DFT results

RuCo2NiAl4 (P4/mmm), +2.4% biaxial strain in the (100) plane | PBEsol | lattice constant c: 2.978 Å | density: 6.520 g/cm³ | mean distance to the nearest neighbour: 2.516 Å | shortest distance from Al to its first shell of neighbours: 2.514 Å | longest distance from Al to its first shell of neighbours: 2.523 Å | strain normal to the (100) plane: -1.913 %
Mn2CoZnC (P4/mmm) | PBEsol | Poisson's ratio (Hill average): 0.389 | longitudinal speed of sound in a polycrystal: 5.923 km/s | transverse speed of sound in a polycrystal: 2.522 km/s | elastic Debye temperature: 385.2 K
MgLaAu2Zn2 (C2/m) | PBEsol (remark: doubtful: it relaxed to a cell whose proportions differ from the given one's by over 8%) | density of states within about 0.2 eV of the Fermi level: 0.592 states/eV per atom | shear modulus (Hill average): 17.26 GPa | Young's modulus (Hill average): 48.54 GPa | elastic constant C11: 151.8 GPa | elastic constant C12: 85.77 GPa | elastic constant C13: 57.02 GPa
Eu3SnZnTe5 (R3m) | r2SCAN (remark: doubtful: the average over energy may be far from the value at the Fermi level itself, and can even change the other way) | density of states within about 0.2 eV of the Fermi level: 0.917 states/eV per atom | spin polarisation near the Fermi level: 95.75 %
CaCd2P2 (P-3m1), +2% biaxial strain in the (0001) plane | LDA | energy relative to the unstrained cell: 7.758 meV/atom | mean in-plane stress, positive in tension: 2.947 GPa
C4H6N4O3Se2 (P-1) | HSE06+D3 | lattice constant a: 5.473 Å | lattice constant b: 8.980 Å | lattice constant c: 9.577 Å | density: 2.413 g/cm³ | mean distance to the nearest neighbour: 1.257 Å | shortest distance from O to its first shell of neighbours: 1.235 Å
Ga7As6Sb (R3m), +3% biaxial strain in the (0001) plane, other dimensions held | HSE06 | theoretical smallest direct gap: 0.204 eV
Sb8Se9 (R-3m), +1% biaxial strain in the (0001) plane | r2SCAN+D3(BJ) | energy relative to the unstrained cell: 1.463 meV/atom | mean in-plane stress, positive in tension: 0.832 GPa
SnGeSc4Se8 (R3m) | PBEsol | mean electron effective mass: 0.81 electron masses
Au3AlSbP (P21/m) | r2SCAN (remark: doubtful: it includes the strain energy of another functional's geometry) | formation energy: -0.03 eV per atom
La3Mg4Lu (P4/mmm) | r2SCAN | theoretical band gap: 0.00 eV
CdI3 (C2), +1.6% biaxial strain in the (100) plane | r2SCAN | volume: 46.9 Å³ per atom
HfPt2SSe5 (P3m1) | r2SCAN+D3(BJ) | lattice constant a: 3.694 Å | lattice constant c: 16.84 Å | density: 8.310 g/cm³ | mean distance to the nearest neighbour: 2.537 Å
Mg3PN3 (P63/mmc), at 1.5 GPa | r2SCAN-L | theoretical band gap: 0.00 eV
Ni3Ag7 (C2/m) | vdW-DF (remark: doubtful: the average over energy may be far from the value at the Fermi level itself, and can even change the other way) | density of states within about 0.2 eV of the Fermi level: 0.684 states/eV per atom
RbYbS2 (P63/mmc) | PBEsol | elastic Debye temperature: 269.3 K